DFT results

Within the study of a defect (r2SCAN, against HSE06's band edges, with one trapped carrier's self-interaction removed), a Sb atom occupying a Ge lattice site in Be2GeN4Si (I-4) is found to have a ΔE_f of the defect at midgap under optimal growth conditions for its formation of 2.74 eV.